First-principles data

Si(BO3)Cl in P-1 / vdW-DF-cx / computed offset of the lowest direct gap above the band gap Eg in a free-standing single layer: 0.00 eV / monolayer ionization potential: 8.02 eV / vacuum level offset ΔE_vac between the two sides of an isolated layer: 0.46 eV / computed bulk-to-monolayer band-gap widening: 0.06 eV / 2D magnetization M2D of a freestanding layer: 0 μB per nm²
rhombohedral yttrium oxychloride / optB86b-vdW / computed offset of the lowest direct gap above the band gap Eg in a free-standing single layer: 0.36 eV / monolayer ionization potential: 8.07 eV / vacuum level offset ΔE_vac between the two sides of an isolated layer: 0.00 eV / computed bulk-to-monolayer band-gap widening: 0.12 eV / 2D magnetization M2D of a freestanding layer: 0 μB per nm²